DFT results

At the LDA+U level, ruthenium tantalum vanadium oxide (Ru₂TaVO₈) (space group Imm2, orthorhombic) shows a density of states within about 0.4 eV of the Fermi level of 0.412 states/eV per atom.
According to DFT-HSE06, neutral interstitial Hf in hafnium molybdenum silicide (Hf₅MoSi₄) (space group P4/m, tetragonal) (30-atom supercell) has a density of states within about 0.4 eV of the Fermi level of 0.386 states/eV per atom.
At the DFT-HSE06 level, intermetallic AuCuNi₃Sn₂ (space group P1, triclinic) shows a density of states within about 0.4 eV of the Fermi level of 0.427 states/eV per atom.
According to DFT-PBEsol, Sn substituting for Ge (8-fold site) in CaZn4Ge3 (space group P4/mmm) (1 in 12) has a density of states within about 0.4 eV of the Fermi level of 0.209 states/eV per atom.
According to r²SCAN-L, intermetallic Y₂Pt₂Sn (space group P4/mbm, tetragonal) has a density of states within about 0.4 eV of the Fermi level of 0.488 states/eV per atom.
At the AM05 level, the neutral Ba vacancy (site 1 of 2) in barium scandium niobium oxide (Ba₃Sc₂NbO₉) (space group P3̄m1, trigonal) (30-atom supercell) shows a density of states within about 0.4 eV of the Fermi level of 0.710 states/eV per atom.
At the DFT-HSE06 level, scandium rhodium gallium silicide (Sc₃RhGa₃Si₂) (space group P31m, trigonal) shows a density of states within about 0.4 eV of the Fermi level of 0.241 states/eV per atom.
According to DFT-PBEsol, a substitutional Bi impurity at the Y site in yttrium hafnium nitride (Y₂HfN₃) (space group I4/mmm, tetragonal) (1 of 10 replaced) has a density of states within about 0.4 eV of the Fermi level of 0.181 states/eV per atom.
At the r²SCAN+D3(BJ)-ATM level, the neutral Nb vacancy (site 2 of 3) in intermetallic Ti₄Nb₃ (space group P2₁/m, monoclinic) (28-atom supercell) shows a density of states within about 0.4 eV of the Fermi level of 1.368 states/eV per atom.
According to DFT (LDA), Al₃CuCoRhHf₃ (space group P6̄, hexagonal) has a density of states within about 0.4 eV of the Fermi level of 0.437 states/eV per atom.
According to rVV10, PtSTe (space group Pm) has a density of states within about 0.4 eV of the Fermi level of 0.366 states/eV per atom.
At the DFT-HSE06 level, a substitutional P impurity at the As site in ScAsTe (space group P4/nmm, tetragonal) (1 of 8 replaced) shows a density of states within about 0.4 eV of the Fermi level of 0.250 states/eV per atom.